Relaxed structures from a DFT study of these cases:
- a 2-atom Mg cluster on Ag(111)
- a single Mg adatom on Ag(111)
- a 3-atom Mg cluster on Ag(111)
- a 4-atom Mg cluster on Ag(111)
- a 5-atom Mg cluster on Ag(111)
- a 6-atom Mg cluster on Ag(111)

They can include metastable forms and reference structures, such as a clean host or a free molecule. Learned potentials proposed many of the starting structures, and made any amorphous part.

A slab (Ag64Mg), relaxed in r2SCAN+rVV10 with the first 32 atoms held:
65
Lattice="11.5315 0 0 5.7657 9.9866 0 0 0 25.6" pbc="T T F"
Ag 1.441 0.832 2
Ag 4.324 0.832 2
Ag 7.207 0.832 2
Ag 10.09 0.832 2
Ag 2.883 3.329 2
Ag 5.766 3.329 2
Ag 8.649 3.329 2
Ag 11.532 3.329 2
Ag 4.324 5.826 2
Ag 7.207 5.826 2
Ag 10.09 5.826 2
Ag 12.973 5.826 2
Ag 5.766 8.322 2
Ag 8.649 8.322 2
Ag 11.532 8.322 2
Ag 14.414 8.322 2
Ag 2.883 1.664 4.354
Ag 5.766 1.664 4.354
Ag 8.649 1.664 4.354
Ag 11.532 1.664 4.354
Ag 4.324 4.161 4.354
Ag 7.207 4.161 4.354
Ag 10.09 4.161 4.354
Ag 12.973 4.161 4.354
Ag 5.766 6.658 4.354
Ag 8.649 6.658 4.354
Ag 11.532 6.658 4.354
Ag 14.414 6.658 4.354
Ag 7.207 9.154 4.354
Ag 10.09 9.154 4.354
Ag 12.973 9.154 4.354
Ag 15.856 9.154 4.354
Ag 0.002 0 6.667
Ag 2.886 0.002 6.678
Ag 5.765 0.002 6.677
Ag 8.65 0 6.667
Ag 1.442 2.497 6.666
Ag 4.325 2.498 6.663
Ag 7.209 2.497 6.666
Ag 10.092 2.498 6.667
Ag 2.884 4.994 6.663
Ag 5.767 4.994 6.663
Ag 8.648 4.995 6.677
Ag 11.535 4.995 6.678
Ag 4.326 7.491 6.666
Ag 7.209 7.488 6.678
Ag 10.091 7.49 6.673
Ag 12.975 7.488 6.678
Ag 1.437 0.828 9.007
Ag 4.325 0.839 9.027
Ag 7.213 0.828 9.006
Ag 10.091 0.833 9.001
Ag 2.858 3.314 8.992
Ag 5.792 3.314 8.992
Ag 8.656 3.327 9.006
Ag 11.525 3.327 9.007
Ag 7.202 5.823 9.027
Ag 10.091 5.829 9.006
Ag 12.979 5.823 9.027
Ag 4.325 5.855 8.993
Ag 5.768 8.329 9.007
Ag 8.652 8.321 9.006
Ag 11.53 8.321 9.006
Ag 14.414 8.329 9.006
Mg 4.325 4.16 11.102

A slab (Ag64Mg), relaxed in r2SCAN+rVV10 with the first 32 atoms held:
65
Lattice="11.5315 0 0 5.7657 9.9866 0 0 0 25.6" pbc="T T F"
Ag 1.441 0.832 2
Ag 4.324 0.832 2
Ag 7.207 0.832 2
Ag 10.09 0.832 2
Ag 2.883 3.329 2
Ag 5.766 3.329 2
Ag 8.649 3.329 2
Ag 11.532 3.329 2
Ag 4.324 5.826 2
Ag 7.207 5.826 2
Ag 10.09 5.826 2
Ag 12.973 5.826 2
Ag 5.766 8.322 2
Ag 8.649 8.322 2
Ag 11.532 8.322 2
Ag 14.414 8.322 2
Ag 2.883 1.664 4.354
Ag 5.766 1.664 4.354
Ag 8.649 1.664 4.354
Ag 11.532 1.664 4.354
Ag 4.324 4.161 4.354
Ag 7.207 4.161 4.354
Ag 10.09 4.161 4.354
Ag 12.973 4.161 4.354
Ag 5.766 6.658 4.354
Ag 8.649 6.658 4.354
Ag 11.532 6.658 4.354
Ag 14.414 6.658 4.354
Ag 7.207 9.154 4.354
Ag 10.09 9.154 4.354
Ag 12.973 9.154 4.354
Ag 15.856 9.154 4.354
Ag 2.888 0.004 6.674
Ag 5.768 0.002 6.677
Ag 8.652 0.002 6.677
Ag 11.532 0.004 6.674
Ag 1.444 2.498 6.655
Ag 4.326 2.495 6.674
Ag 7.21 2.497 6.674
Ag 10.094 2.495 6.674
Ag 5.769 4.995 6.676
Ag 8.651 4.995 6.676
Ag 11.537 4.996 6.674
Ag 14.414 4.996 6.674
Ag 4.327 7.492 6.674
Ag 7.21 7.491 6.676
Ag 10.094 7.492 6.674
Ag 12.976 7.49 6.677
Ag 1.445 0.801 8.997
Ag 4.323 0.837 9.03
Ag 7.211 0.832 9.01
Ag 10.099 0.837 9.03
Ag 2.915 3.347 8.997
Ag 5.777 3.331 9.012
Ag 8.645 3.331 9.011
Ag 11.506 3.347 8.997
Ag 4.332 5.833 9.012
Ag 7.211 5.827 9.011
Ag 10.089 5.834 9.011
Ag 12.976 5.821 9.03
Ag 5.766 8.317 9.012
Ag 8.655 8.318 9.011
Ag 11.537 8.325 9.01
Ag 14.416 8.325 9.011
Mg 1.446 2.499 11.103

A slab (Ag64Mg), relaxed in RPBE with the first 32 atoms held:
65
Lattice="11.9102 0 0 5.9551 10.3145 0 0 0 26.4407" pbc="T T F"
Ag 1.488 0.859 2.066
Ag 4.466 0.859 2.066
Ag 7.444 0.859 2.066
Ag 10.421 0.859 2.066
Ag 2.978 3.438 2.066
Ag 5.955 3.438 2.066
Ag 8.933 3.438 2.066
Ag 11.911 3.438 2.066
Ag 4.466 6.017 2.066
Ag 7.444 6.017 2.066
Ag 10.421 6.017 2.066
Ag 13.399 6.017 2.066
Ag 5.955 8.595 2.066
Ag 8.933 8.595 2.066
Ag 11.911 8.595 2.066
Ag 14.887 8.595 2.066
Ag 2.978 1.719 4.497
Ag 5.955 1.719 4.497
Ag 8.933 1.719 4.497
Ag 11.911 1.719 4.497
Ag 4.466 4.298 4.497
Ag 7.444 4.298 4.497
Ag 10.421 4.298 4.497
Ag 13.399 4.298 4.497
Ag 5.955 6.877 4.497
Ag 8.933 6.877 4.497
Ag 11.911 6.877 4.497
Ag 14.887 6.877 4.497
Ag 7.444 9.455 4.497
Ag 10.421 9.455 4.497
Ag 13.399 9.455 4.497
Ag 16.377 9.455 4.497
Ag 0.002 0 6.878
Ag 2.981 0.002 6.889
Ag 5.954 0.002 6.889
Ag 8.934 0 6.878
Ag 1.49 2.579 6.877
Ag 4.468 2.58 6.874
Ag 7.446 2.579 6.877
Ag 10.423 2.58 6.877
Ag 2.979 5.157 6.874
Ag 5.956 5.158 6.874
Ag 8.932 5.159 6.889
Ag 11.914 5.159 6.889
Ag 4.468 7.737 6.877
Ag 7.445 7.734 6.889
Ag 10.423 7.736 6.884
Ag 13.401 7.734 6.889
Ag 1.484 0.855 9.293
Ag 4.467 0.866 9.314
Ag 7.45 0.855 9.293
Ag 10.422 0.86 9.288
Ag 2.952 3.423 9.278
Ag 5.982 3.423 9.278
Ag 8.941 3.436 9.293
Ag 11.904 3.436 9.293
Ag 4.467 6.047 9.279
Ag 7.439 6.014 9.314
Ag 10.422 6.02 9.293
Ag 13.405 6.014 9.314
Ag 5.958 8.603 9.293
Ag 8.936 8.594 9.293
Ag 11.908 8.594 9.292
Ag 14.887 8.603 9.293
Mg 4.467 4.296 11.458

A slab (Ag64Mg), relaxed in PBEsol with the first 32 atoms held:
65
Lattice="11.467 0 0 5.7335 9.9307 0 0 0 25.4569" pbc="T T F"
Ag 1.433 0.827 1.989
Ag 4.3 0.827 1.989
Ag 7.167 0.827 1.989
Ag 10.034 0.827 1.989
Ag 2.867 3.31 1.989
Ag 5.734 3.31 1.989
Ag 8.601 3.31 1.989
Ag 11.467 3.31 1.989
Ag 4.3 5.793 1.989
Ag 7.167 5.793 1.989
Ag 10.034 5.793 1.989
Ag 12.901 5.793 1.989
Ag 5.734 8.275 1.989
Ag 8.601 8.275 1.989
Ag 11.467 8.275 1.989
Ag 14.333 8.275 1.989
Ag 2.867 1.655 4.33
Ag 5.734 1.655 4.33
Ag 8.601 1.655 4.33
Ag 11.467 1.655 4.33
Ag 4.3 4.138 4.33
Ag 7.167 4.138 4.33
Ag 10.034 4.138 4.33
Ag 12.901 4.138 4.33
Ag 5.734 6.621 4.33
Ag 8.601 6.621 4.33
Ag 11.467 6.621 4.33
Ag 14.333 6.621 4.33
Ag 7.167 9.103 4.33
Ag 10.034 9.103 4.33
Ag 12.9 9.103 4.33
Ag 15.767 9.103 4.33
Ag 0.002 0 6.626
Ag 2.87 0.002 6.637
Ag 5.733 0.002 6.637
Ag 8.601 0 6.626
Ag 1.434 2.483 6.625
Ag 4.301 2.484 6.622
Ag 7.169 2.483 6.625
Ag 10.035 2.484 6.626
Ag 2.868 4.965 6.622
Ag 5.734 4.966 6.623
Ag 8.6 4.967 6.637
Ag 11.47 4.967 6.637
Ag 4.302 7.449 6.625
Ag 7.168 7.446 6.637
Ag 10.035 7.449 6.632
Ag 12.902 7.446 6.637
Ag 1.429 0.823 8.944
Ag 7.173 0.823 8.944
Ag 10.035 0.828 8.939
Ag 2.842 3.296 8.929
Ag 5.759 3.296 8.93
Ag 8.608 3.308 8.944
Ag 11.461 3.308 8.944
Ag 4.301 5.822 8.93
Ag 10.034 5.796 8.944
Ag 5.736 8.283 8.944
Ag 8.603 8.274 8.944
Ag 11.465 8.274 8.943
Ag 14.333 8.283 8.944
Ag 4.301 0.834 8.964
Ag 7.162 5.79 8.964
Ag 12.906 5.79 8.964
Mg 4.3 4.136 11.028

A slab (Ag64Mg2), relaxed in r2SCAN+rVV10 with the first 32 atoms held:
66
Lattice="11.5315 0 0 5.7657 9.9866 0 0 0 25.6" pbc="T T F"
Ag 1.441 0.832 2
Ag 4.324 0.832 2
Ag 7.207 0.832 2
Ag 10.09 0.832 2
Ag 2.883 3.329 2
Ag 5.766 3.329 2
Ag 8.649 3.329 2
Ag 11.532 3.329 2
Ag 4.324 5.826 2
Ag 7.207 5.826 2
Ag 10.09 5.826 2
Ag 12.973 5.826 2
Ag 5.766 8.322 2
Ag 8.649 8.322 2
Ag 11.532 8.322 2
Ag 14.414 8.322 2
Ag 2.883 1.664 4.354
Ag 5.766 1.664 4.354
Ag 8.649 1.664 4.354
Ag 11.532 1.664 4.354
Ag 4.324 4.161 4.354
Ag 7.207 4.161 4.354
Ag 10.09 4.161 4.354
Ag 12.973 4.161 4.354
Ag 5.766 6.658 4.354
Ag 8.649 6.658 4.354
Ag 11.532 6.658 4.354
Ag 14.414 6.658 4.354
Ag 7.207 9.154 4.354
Ag 10.09 9.154 4.354
Ag 12.973 9.154 4.354
Ag 15.856 9.154 4.354
Ag 0.006 0.003 6.666
Ag 2.883 0.003 6.685
Ag 8.654 0.004 6.675
Ag 1.444 2.495 6.685
Ag 4.329 2.499 6.674
Ag 7.213 2.495 6.677
Ag 10.094 2.495 6.672
Ag 5.768 4.998 6.677
Ag 8.658 4.998 6.676
Ag 11.534 4.999 6.671
Ag 14.415 4.999 6.682
Ag 4.331 7.492 6.675
Ag 7.208 7.494 6.673
Ag 10.097 7.489 6.671
Ag 12.975 7.491 6.659
Ag 11.537 9.984 6.682
Ag 1.441 0.832 9.042
Ag 4.328 0.839 9.01
Ag 7.216 0.829 9.039
Ag 10.113 0.862 9.018
Ag 2.891 3.329 9.009
Ag 5.77 3.331 9.004
Ag 8.651 3.334 9.007
Ag 11.535 3.333 9.013
Ag 4.326 5.834 9.039
Ag 7.213 5.824 9.008
Ag 10.098 5.83 9.037
Ag 12.96 5.802 9.021
Ag 5.803 8.326 9.018
Ag 8.654 8.322 9.013
Ag 11.504 8.322 9.021
Ag 14.42 8.325 8.985
Mg 13.038 7.529 11.165
Mg 15.812 9.131 11.165

A slab (Ag64Mg2), relaxed in r2SCAN+rVV10 with the first 32 atoms held:
66
Lattice="11.5315 0 0 5.7657 9.9866 0 0 0 25.6" pbc="T T F"
Ag 1.441 0.832 2
Ag 4.324 0.832 2
Ag 7.207 0.832 2
Ag 10.09 0.832 2
Ag 2.883 3.329 2
Ag 5.766 3.329 2
Ag 8.649 3.329 2
Ag 11.532 3.329 2
Ag 4.324 5.826 2
Ag 7.207 5.826 2
Ag 10.09 5.826 2
Ag 12.973 5.826 2
Ag 5.766 8.322 2
Ag 8.649 8.322 2
Ag 11.532 8.322 2
Ag 14.414 8.322 2
Ag 2.883 1.664 4.354
Ag 5.766 1.664 4.354
Ag 8.649 1.664 4.354
Ag 11.532 1.664 4.354
Ag 4.324 4.161 4.354
Ag 7.207 4.161 4.354
Ag 10.09 4.161 4.354
Ag 12.973 4.161 4.354
Ag 5.766 6.658 4.354
Ag 8.649 6.658 4.354
Ag 11.532 6.658 4.354
Ag 14.414 6.658 4.354
Ag 7.207 9.154 4.354
Ag 10.09 9.154 4.354
Ag 12.973 9.154 4.354
Ag 15.856 9.154 4.354
Ag 0.008 0.007 6.684
Ag 2.883 -0.001 6.693
Ag 1.444 2.496 6.664
Ag 4.325 2.499 6.664
Ag 7.21 2.498 6.668
Ag 10.093 2.496 6.671
Ag 5.761 4.996 6.675
Ag 8.65 4.996 6.671
Ag 11.535 4.995 6.687
Ag 14.41 4.994 6.674
Ag 4.325 7.49 6.684
Ag 7.217 7.493 6.684
Ag 10.091 7.492 6.665
Ag 12.971 7.485 6.674
Ag 11.534 9.985 6.664
Ag 14.414 9.98 6.675
Ag 1.444 0.843 9.047
Ag 4.332 0.837 9.012
Ag 7.212 0.839 9.006
Ag 10.088 0.824 9.009
Ag 2.913 3.302 8.999
Ag 5.774 3.329 9.005
Ag 8.647 3.328 9.007
Ag 11.516 3.302 9.013
Ag 4.321 5.819 9.029
Ag 7.2 5.827 9.009
Ag 10.06 5.825 9.014
Ag 12.991 5.836 9.044
Ag 5.771 8.325 9.004
Ag 8.659 8.318 9.047
Ag 14.407 8.322 9.03
Ag 11.524 8.362 8.999
Mg 13.053 4.066 11.173
Mg 11.494 6.781 11.173

A slab (Ag64Mg2), relaxed in RPBE with the first 32 atoms held:
66
Lattice="11.9102 0 0 5.9551 10.3145 0 0 0 26.4407" pbc="T T F"
Ag 1.488 0.859 2.066
Ag 4.466 0.859 2.066
Ag 7.444 0.859 2.066
Ag 10.421 0.859 2.066
Ag 2.978 3.438 2.066
Ag 5.955 3.438 2.066
Ag 8.933 3.438 2.066
Ag 11.911 3.438 2.066
Ag 4.466 6.017 2.066
Ag 7.444 6.017 2.066
Ag 10.421 6.017 2.066
Ag 13.399 6.017 2.066
Ag 5.955 8.595 2.066
Ag 8.933 8.595 2.066
Ag 11.911 8.595 2.066
Ag 14.887 8.595 2.066
Ag 2.978 1.719 4.497
Ag 5.955 1.719 4.497
Ag 8.933 1.719 4.497
Ag 11.911 1.719 4.497
Ag 4.466 4.298 4.497
Ag 7.444 4.298 4.497
Ag 10.421 4.298 4.497
Ag 13.399 4.298 4.497
Ag 5.955 6.877 4.497
Ag 8.933 6.877 4.497
Ag 11.911 6.877 4.497
Ag 14.887 6.877 4.497
Ag 7.444 9.455 4.497
Ag 10.421 9.455 4.497
Ag 13.399 9.455 4.497
Ag 16.377 9.455 4.497
Ag 0.004 0.002 6.881
Ag 2.974 0.002 6.896
Ag 8.936 0.007 6.882
Ag 1.489 2.575 6.896
Ag 4.468 2.579 6.886
Ag 7.445 2.577 6.89
Ag 10.423 2.572 6.89
Ag 5.954 5.159 6.889
Ag 8.939 5.161 6.889
Ag 11.912 5.164 6.888
Ag 14.882 5.162 6.899
Ag 4.474 7.735 6.882
Ag 7.439 7.74 6.89
Ag 10.428 7.734 6.889
Ag 13.395 7.733 6.866
Ag 11.912 10.307 6.899
Ag 14.892 8.597 9.236
Ag 1.486 0.858 9.331
Ag 4.469 0.863 9.299
Ag 7.453 0.851 9.333
Ag 10.444 0.884 9.326
Ag 2.982 3.438 9.299
Ag 5.957 3.439 9.292
Ag 8.933 3.441 9.297
Ag 11.912 3.441 9.3
Ag 4.464 6.028 9.333
Ag 7.446 6.015 9.297
Ag 10.426 6.019 9.329
Ag 13.381 5.997 9.331
Ag 5.987 8.602 9.327
Ag 8.936 8.595 9.3
Ag 11.884 8.59 9.331
Mg 13.523 7.808 11.514
Mg 16.27 9.395 11.513

A slab (Ag64Mg2), relaxed in PBEsol with the first 32 atoms held:
66
Lattice="11.467 0 0 5.7335 9.9307 0 0 0 25.4569" pbc="T T F"
Ag 1.433 0.827 1.989
Ag 4.3 0.827 1.989
Ag 7.167 0.827 1.989
Ag 10.034 0.827 1.989
Ag 2.867 3.31 1.989
Ag 5.734 3.31 1.989
Ag 8.601 3.31 1.989
Ag 11.467 3.31 1.989
Ag 4.3 5.793 1.989
Ag 7.167 5.793 1.989
Ag 10.034 5.793 1.989
Ag 12.901 5.793 1.989
Ag 5.734 8.275 1.989
Ag 8.601 8.275 1.989
Ag 11.467 8.275 1.989
Ag 14.333 8.275 1.989
Ag 2.867 1.655 4.33
Ag 5.734 1.655 4.33
Ag 8.601 1.655 4.33
Ag 11.467 1.655 4.33
Ag 4.3 4.138 4.33
Ag 7.167 4.138 4.33
Ag 10.034 4.138 4.33
Ag 12.901 4.138 4.33
Ag 5.734 6.621 4.33
Ag 8.601 6.621 4.33
Ag 11.467 6.621 4.33
Ag 14.333 6.621 4.33
Ag 7.167 9.103 4.33
Ag 10.034 9.103 4.33
Ag 12.9 9.103 4.33
Ag 15.767 9.103 4.33
Ag 0.006 0.003 6.625
Ag 2.867 0.003 6.644
Ag 8.606 0.004 6.634
Ag 1.436 2.481 6.644
Ag 4.305 2.485 6.634
Ag 7.172 2.481 6.636
Ag 10.038 2.481 6.632
Ag 5.735 4.97 6.636
Ag 8.61 4.97 6.636
Ag 11.47 4.971 6.63
Ag 14.335 4.971 6.642
Ag 10.041 7.447 6.63
Ag 12.903 7.449 6.619
Ag 4.307 7.45 6.634
Ag 7.168 7.452 6.632
Ag 11.473 9.928 6.642
Ag 4.304 0.834 8.947
Ag 2.874 3.31 8.947
Ag 5.738 3.312 8.941
Ag 8.603 3.315 8.945
Ag 7.173 5.792 8.945
Ag 14.34 8.278 8.922
Ag 1.433 0.827 8.979
Ag 7.175 0.825 8.976
Ag 10.056 0.857 8.955
Ag 11.47 3.314 8.95
Ag 4.302 5.801 8.976
Ag 10.041 5.797 8.974
Ag 12.887 5.769 8.959
Ag 5.77 8.28 8.955
Ag 8.606 8.276 8.95
Ag 11.44 8.276 8.958
Mg 12.965 7.487 11.09
Mg 15.723 9.08 11.09

A slab (Ag64Mg3), relaxed in r2SCAN+rVV10 with the first 32 atoms held:
67
Lattice="11.5315 0 0 5.7657 9.9866 0 0 0 25.6" pbc="T T F"
Ag 1.441 0.832 2
Ag 4.324 0.832 2
Ag 7.207 0.832 2
Ag 10.09 0.832 2
Ag 2.883 3.329 2
Ag 5.766 3.329 2
Ag 8.649 3.329 2
Ag 11.532 3.329 2
Ag 4.324 5.826 2
Ag 7.207 5.826 2
Ag 10.09 5.826 2
Ag 12.973 5.826 2
Ag 5.766 8.322 2
Ag 8.649 8.322 2
Ag 11.532 8.322 2
Ag 14.414 8.322 2
Ag 2.883 1.664 4.354
Ag 5.766 1.664 4.354
Ag 8.649 1.664 4.354
Ag 11.532 1.664 4.354
Ag 4.324 4.161 4.354
Ag 7.207 4.161 4.354
Ag 10.09 4.161 4.354
Ag 12.973 4.161 4.354
Ag 5.766 6.658 4.354
Ag 8.649 6.658 4.354
Ag 11.532 6.658 4.354
Ag 14.414 6.658 4.354
Ag 7.207 9.154 4.354
Ag 10.09 9.154 4.354
Ag 12.973 9.154 4.354
Ag 15.856 9.154 4.354
Ag 0.002 0.001 6.707
Ag 2.885 0.001 6.662
Ag 5.768 0.003 6.686
Ag 8.651 0.002 6.662
Ag 1.444 2.497 6.662
Ag 4.32 2.494 6.689
Ag 7.216 2.494 6.689
Ag 10.092 2.497 6.662
Ag 2.887 4.993 6.686
Ag 5.768 5.002 6.689
Ag 8.649 4.993 6.685
Ag 11.534 4.993 6.664
Ag 4.327 7.49 6.662
Ag 7.208 7.491 6.662
Ag 10.091 7.491 6.664
Ag 12.976 7.491 6.664
Ag 4.329 0.826 9.038
Ag 7.206 0.827 9.038
Ag 1.488 0.859 9.016
Ag 10.046 0.859 9.017
Ag 2.88 3.335 9.038
Ag 5.767 3.329 9.005
Ag 8.655 3.336 9.039
Ag 11.534 3.365 8.995
Ag 4.319 5.827 9.038
Ag 7.216 5.827 9.039
Ag 10.095 5.828 9.012
Ag 12.971 5.829 9.012
Ag 5.767 8.271 9.017
Ag 8.681 8.305 8.995
Ag 11.533 8.318 9.012
Ag 14.384 8.305 8.994
Mg 11.534 1.789 11.19
Mg 7.316 9.091 11.19
Mg 15.748 9.093 11.191

A slab (Ag64Mg3), relaxed in r2SCAN+rVV10 with the first 32 atoms held:
67
Lattice="11.5315 0 0 5.7657 9.9866 0 0 0 25.6" pbc="T T F"
Ag 1.441 0.832 2
Ag 4.324 0.832 2
Ag 7.207 0.832 2
Ag 10.09 0.832 2
Ag 2.883 3.329 2
Ag 5.766 3.329 2
Ag 8.649 3.329 2
Ag 11.532 3.329 2
Ag 4.324 5.826 2
Ag 7.207 5.826 2
Ag 10.09 5.826 2
Ag 12.973 5.826 2
Ag 5.766 8.322 2
Ag 8.649 8.322 2
Ag 11.532 8.322 2
Ag 14.414 8.322 2
Ag 2.883 1.664 4.354
Ag 5.766 1.664 4.354
Ag 8.649 1.664 4.354
Ag 11.532 1.664 4.354
Ag 4.324 4.161 4.354
Ag 7.207 4.161 4.354
Ag 10.09 4.161 4.354
Ag 12.973 4.161 4.354
Ag 5.766 6.658 4.354
Ag 8.649 6.658 4.354
Ag 11.532 6.658 4.354
Ag 14.414 6.658 4.354
Ag 7.207 9.154 4.354
Ag 10.09 9.154 4.354
Ag 12.973 9.154 4.354
Ag 15.856 9.154 4.354
Ag 5.763 -0.001 6.671
Ag 8.655 -0.001 6.67
Ag 4.323 2.494 6.671
Ag 7.209 2.498 6.679
Ag 10.096 2.495 6.671
Ag 12.975 2.505 6.668
Ag 2.887 4.993 6.686
Ag 5.768 4.998 6.67
Ag 8.65 4.998 6.671
Ag 11.531 4.992 6.686
Ag 7.209 7.498 6.677
Ag 10.098 7.487 6.668
Ag 12.974 7.493 6.686
Ag 15.852 7.487 6.668
Ag 5.774 9.984 6.677
Ag 8.644 9.983 6.676
Ag 7.208 0.834 9.011
Ag 1.443 0.884 9.016
Ag 4.358 0.852 9.003
Ag 10.057 0.852 9.003
Ag 2.891 3.33 9.036
Ag 5.768 3.328 9.011
Ag 8.648 3.329 9.012
Ag 11.525 3.329 9.037
Ag 4.328 5.819 9.036
Ag 7.207 5.787 9.003
Ag 10.088 5.819 9.037
Ag 12.974 5.826 9.011
Ag 5.721 8.296 9.015
Ag 8.694 8.296 9.016
Ag 11.536 8.329 9.037
Ag 14.411 8.328 9.035
Mg 2.993 0.059 11.194
Mg 11.428 0.064 11.193
Mg 7.207 7.366 11.193

A slab (Ag64Mg3), relaxed in r2SCAN+rVV10 with the first 32 atoms held:
67
Lattice="11.5315 0 0 5.7657 9.9866 0 0 0 25.6" pbc="T T F"
Ag 1.441 0.832 2
Ag 4.324 0.832 2
Ag 7.207 0.832 2
Ag 10.09 0.832 2
Ag 2.883 3.329 2
Ag 5.766 3.329 2
Ag 8.649 3.329 2
Ag 11.532 3.329 2
Ag 4.324 5.826 2
Ag 7.207 5.826 2
Ag 10.09 5.826 2
Ag 12.973 5.826 2
Ag 5.766 8.322 2
Ag 8.649 8.322 2
Ag 11.532 8.322 2
Ag 14.414 8.322 2
Ag 2.883 1.664 4.354
Ag 5.766 1.664 4.354
Ag 8.649 1.664 4.354
Ag 11.532 1.664 4.354
Ag 4.324 4.161 4.354
Ag 7.207 4.161 4.354
Ag 10.09 4.161 4.354
Ag 12.973 4.161 4.354
Ag 5.766 6.658 4.354
Ag 8.649 6.658 4.354
Ag 11.532 6.658 4.354
Ag 14.414 6.658 4.354
Ag 7.207 9.154 4.354
Ag 10.09 9.154 4.354
Ag 12.973 9.154 4.354
Ag 15.856 9.154 4.354
Ag 5.768 0.004 6.703
Ag 8.65 0.008 6.697
Ag 4.319 2.49 6.67
Ag 7.209 2.496 6.67
Ag 10.094 2.491 6.688
Ag 12.974 2.502 6.66
Ag 2.892 4.995 6.678
Ag 5.771 4.99 6.672
Ag 8.648 4.989 6.68
Ag 11.534 4.996 6.667
Ag 4.323 7.489 6.677
Ag 7.214 7.487 6.69
Ag 10.088 7.495 6.672
Ag 12.963 7.494 6.682
Ag 8.646 9.98 6.674
Ag 17.294 9.984 6.662
Ag 4.307 0.832 9.046
Ag 1.426 0.882 8.982
Ag 2.878 3.338 9.016
Ag 5.731 3.294 8.994
Ag 8.668 3.306 9.024
Ag 11.537 3.34 9.017
Ag 4.334 5.819 9.033
Ag 7.197 5.823 9.041
Ag 10.128 5.814 9.006
Ag 12.984 5.829 9.011
Ag 5.742 8.322 9.015
Ag 8.676 8.338 9.045
Ag 11.531 8.317 9.047
Ag 14.406 8.324 9.012
Ag 7.208 0.846 9.054
Ag 10.106 0.823 9.059
Mg 7.102 4.063 11.168
Mg 8.782 6.672 11.248
Mg 7.196 9.319 11.158

A slab (Ag64Mg3), relaxed in r2SCAN+rVV10 with the first 32 atoms held:
67
Lattice="11.5315 0 0 5.7657 9.9866 0 0 0 25.6" pbc="T T F"
Ag 1.441 0.832 2
Ag 4.324 0.832 2
Ag 7.207 0.832 2
Ag 10.09 0.832 2
Ag 2.883 3.329 2
Ag 5.766 3.329 2
Ag 8.649 3.329 2
Ag 11.532 3.329 2
Ag 4.324 5.826 2
Ag 7.207 5.826 2
Ag 10.09 5.826 2
Ag 12.973 5.826 2
Ag 5.766 8.322 2
Ag 8.649 8.322 2
Ag 11.532 8.322 2
Ag 14.414 8.322 2
Ag 2.883 1.664 4.354
Ag 5.766 1.664 4.354
Ag 8.649 1.664 4.354
Ag 11.532 1.664 4.354
Ag 4.324 4.161 4.354
Ag 7.207 4.161 4.354
Ag 10.09 4.161 4.354
Ag 12.973 4.161 4.354
Ag 5.766 6.658 4.354
Ag 8.649 6.658 4.354
Ag 11.532 6.658 4.354
Ag 14.414 6.658 4.354
Ag 7.207 9.154 4.354
Ag 10.09 9.154 4.354
Ag 12.973 9.154 4.354
Ag 15.856 9.154 4.354
Ag 0 0 6.669
Ag 8.649 0 6.672
Ag 4.323 2.497 6.679
Ag 7.209 2.497 6.679
Ag 10.099 2.501 6.672
Ag 12.966 2.497 6.678
Ag 5.767 4.993 6.67
Ag 8.657 4.999 6.673
Ag 11.535 4.996 6.713
Ag 14.408 4.998 6.674
Ag 4.325 7.49 6.671
Ag 7.208 7.489 6.669
Ag 10.088 7.484 6.678
Ag 12.975 7.483 6.676
Ag 8.646 9.985 6.678
Ag 11.532 9.985 6.679
Ag 4.328 0.834 9.015
Ag 7.201 0.836 9.017
Ag 1.461 0.853 9.03
Ag 10.065 0.862 9.015
Ag 2.882 3.329 9.015
Ag 5.766 3.319 9.017
Ag 8.652 3.331 9.012
Ag 4.324 5.785 9.008
Ag 7.219 5.788 9.015
Ag 5.769 8.323 9.009
Ag 8.678 8.33 9.029
Ag 11.533 8.321 9.016
Ag 14.383 8.341 9.014
Ag 11.534 3.323 9.058
Ag 10.084 5.832 9.06
Ag 12.992 5.836 9.068
Mg 11.479 0.111 11.215
Mg 7.295 7.384 11.216
Mg 15.683 7.374 11.207

A slab (Ag64Mg3), relaxed in RPBE with the first 32 atoms held:
67
Lattice="11.9102 0 0 5.9551 10.3145 0 0 0 26.4407" pbc="T T F"
Ag 1.488 0.859 2.066
Ag 4.466 0.859 2.066
Ag 7.444 0.859 2.066
Ag 10.421 0.859 2.066
Ag 2.978 3.438 2.066
Ag 5.955 3.438 2.066
Ag 8.933 3.438 2.066
Ag 11.911 3.438 2.066
Ag 4.466 6.017 2.066
Ag 7.444 6.017 2.066
Ag 10.421 6.017 2.066
Ag 13.399 6.017 2.066
Ag 5.955 8.595 2.066
Ag 8.933 8.595 2.066
Ag 11.911 8.595 2.066
Ag 14.887 8.595 2.066
Ag 2.978 1.719 4.497
Ag 5.955 1.719 4.497
Ag 8.933 1.719 4.497
Ag 11.911 1.719 4.497
Ag 4.466 4.298 4.497
Ag 7.444 4.298 4.497
Ag 10.421 4.298 4.497
Ag 13.399 4.298 4.497
Ag 5.955 6.877 4.497
Ag 8.933 6.877 4.497
Ag 11.911 6.877 4.497
Ag 14.887 6.877 4.497
Ag 7.444 9.455 4.497
Ag 10.421 9.455 4.497
Ag 13.399 9.455 4.497
Ag 16.377 9.455 4.497
Ag 0 0 6.92
Ag 5.955 0.002 6.897
Ag 1.488 2.579 6.877
Ag 4.46 2.575 6.902
Ag 7.45 2.575 6.903
Ag 10.422 2.579 6.877
Ag 11.91 5.149 6.884
Ag 2.979 5.156 6.897
Ag 5.955 5.165 6.903
Ag 8.931 5.156 6.897
Ag 4.466 7.736 6.877
Ag 7.444 7.736 6.877
Ag 10.414 7.739 6.885
Ag 13.406 7.74 6.885
Ag 8.932 10.313 6.877
Ag 14.888 10.313 6.877
Ag 1.543 0.89 9.304
Ag 4.47 0.851 9.331
Ag 7.44 0.851 9.331
Ag 10.368 0.89 9.304
Ag 2.973 3.445 9.331
Ag 5.955 3.438 9.296
Ag 8.938 3.445 9.33
Ag 11.91 3.469 9.315
Ag 4.457 6.017 9.331
Ag 7.452 6.017 9.331
Ag 10.425 6.019 9.301
Ag 13.395 6.019 9.301
Ag 5.955 8.533 9.304
Ag 8.959 8.58 9.316
Ag 11.91 8.591 9.301
Ag 14.861 8.58 9.316
Mg 11.911 1.796 11.542
Mg 7.511 9.415 11.543
Mg 16.309 9.416 11.542
